Computed values

We ran LDA on AgBiOSe (space group No. 129) and found that its theoretical smallest direct gap is 0.503 eV.
We ran HSE06 on Rb<sub>2</sub>CaThS<sub>4</sub> (space group No. 10) and found that its theoretical smallest direct gap is 3.314 eV.
When KHS (potassium hydrogen sulfide) (space group No. 11) is calculated with DD-RSH-CAM, the theoretical smallest direct gap is 6.042 eV.
We ran HSE06 on BaYF5 (space group P4/mmm) (-1.5% biaxial strain in the (001) plane) and found that its theoretical smallest direct gap is 8.746 eV.
We ran DD-PBE0 on Li2MgGeS2Se2 (space group C2) and found that its theoretical smallest direct gap is 3.692 eV.
When Hf<sub>2</sub>N<sub>2</sub>O (space group No. 139) is calculated with HSE06, the theoretical smallest direct gap is 3.370 eV.
We ran r2SCAN+D3(BJ) on InNbO4 (space group F-43m) and found that its theoretical smallest direct gap is 5.032 eV.
When MgNaAgSnS<sub>4</sub> (space group No. 82) (+2.4% uniaxial strain along [001]) is calculated with GLLB-SC, the theoretical smallest direct gap is 3.162 eV.
When Sc2Se3 (space group Pnma) is calculated with r2SCAN+rVV10, the theoretical smallest direct gap is 0.437 eV. Measurements on Sc2Se3 (Fddd) find a band gap of 2.13 eV.
We ran HISS on Zn<sub>2</sub>TiSe<sub>2</sub>S<sub>2</sub> (space group No. 42) and found that its theoretical smallest direct gap is 2.854 eV and its hole mass (harmonic mean over directions) is 0.664 m_e.
When MgSc<sub>2</sub>O<sub>4</sub> (space group No. 160) (on the lattice of MgGa2O4) is calculated with HSE06, the theoretical smallest direct gap is 6.000 eV.
When ZnPbF<sub>6</sub> (space group No. 148) (+2% uniaxial strain along [1-100]) is calculated with mBJ, the theoretical smallest direct gap is 3.309 eV.